First-principles data

## PtPdSi$_{2}$ (Pmn2$_{1}$, orthorhombic), +1% biaxial strain in the (010) plane
DFT (LDA) results
mean atomic volume: 15 Å³/atom

## Cd₃SSeTe (P3m1), -1.5% biaxial strain in the (0001) plane
PET-OMat-S (machine-learned potential) results
mean atomic volume: 30 Å³/atom